Cr5Pt intermetallic (space group Cmmm) / PBEsol (remark: doubtful) / bulk modulus B0 204 GPa
CuBSe2 (space group C2/m) / PBEsol / bulk modulus B0 36 GPa
MgLu3O (magnesium lutetium oxide) (space group Pm-3m) / MACE-MPA-0 (machine-learned potential) / bulk modulus B0 81 GPa
TiCoGe2Si2 (space group R3m) / PBEsol / bulk modulus B0 135 GPa
Zr2RuCo3 intermetallic (space group R-3m) / PBEsol / bulk modulus B0 215 GPa
MnCo7 (space group P4/mmm) / PBEsol / bulk modulus B0 205 GPa
Mg2NbO3 (space group C2/m) / PBEsol / bulk modulus B0 201 GPa
CaCuAl intermetallic (space group P-6m2) / PET-OMat-S (machine-learned potential) (remark: doubtful: it relaxed to a cell whose proportions differ from the given one's by over 8%) / bulk modulus B0 49 GPa
In2GaSbAs2 (space group I-4m2) / PBEsol / bulk modulus B0 53 GPa
YCo2P2 (space group I4/mmm) / SevenNet-l3i5 (machine-learned potential) / bulk modulus B0 152 GPa
CaCdSe2 (calcium cadmium selenide) (space group P4/mmm) / PBEsol / bulk modulus B0 60 GPa
ZnBaSiGe2 (space group I4mm) / PET-OMat-S (machine-learned potential) / bulk modulus B0 54 GPa